Simulation summary

monoclinic PbSnSTe (Cm, monoclinic)
functional: PBEsol
formation energy: -0.4 eV per atom

Lu4RuAuAg2 (R-3m)
functional: PET-OMAD-S (machine-learned potential)
volume: 20 Å³ per atom

AlLuO3 (P3m1)
functional: PBEsol
remark: without LO-TO splitting
highest zone-center phonon frequency: 747 cm⁻¹

CrVO4-III, -0.5% uniaxial strain parallel to [001]
functional: PBE
mean electron effective mass: 1.96 electron masses

B3 AlAs, -2% uniaxial strain parallel to [111]
functional: r²SCAN+D4
energy relative to the unstrained cell: 4.057 meV/atom
uniaxial stress, positive in tension: -2.839 GPa

tetragonal BiBa2NbO6 (P4/mmm, tetragonal), using the YBa2NbO6 cell parameters
functional: PBEsol
mean distance to the nearest neighbour: 2.220 Å
mean distance from the Bi site to its 6 nearest neighbours: 2.174 Å

monoclinic Tl2VO2F (C2/m, monoclinic)
functional: r2SCAN
largest spin moment on one atom: 1.770 μB

trigonal VMoSeTe3 (P3m1, trigonal), using the WMoSeTe3 cell parameters
functional: rev-vdW-DF2
net magnetic moment: 0.1 μB per atom

trigonal Lu2YSc3O9 (P3m1, trigonal)
functional: r2SCAN
hole mass (harmonic mean over directions): 0.996 m_e

trigonal SiO2 (P3_121, trigonal), pressure: 9 GPa
functional: BKS (force field)
enthalpy relative to the rutile structure: 283.9 meV/atom

rhombohedral NiCu2Al (R-3m, rhombohedral), +0.75% uniaxial strain parallel to [0001]
functional: MACE-MPA-0 (machine-learned potential)
energy relative to the unstrained cell: 0.424 meV/atom
uniaxial stress, positive in tension: 1.448 GPa

YLuCl6, sheet
functional: PBE
electron affinity: 3.2 eV

PbSi4C3Ge2 (R3m), at 8 GPa
functional: GFN1-xTB (tight binding)
volume: 16 Å³ per atom

NiO, two-dimensional crystal, both in-plane lattice constants changed by -1%
functional: PBE
remark: doubtful; without LO-TO splitting
highest zone-center phonon frequency: 498 cm⁻¹

Cd3In2GeO8 (Cm), -3% uniaxial strain along [100]
functional: PBE
hole mass (harmonic mean over directions): 4.147 m_e

beta-SiC, (111) plane strained biaxially by +3%
functional: RPBE
energy relative to the unstrained cell: 30.75 meV/atom
mean in-plane stress, positive in tension: 14.69 GPa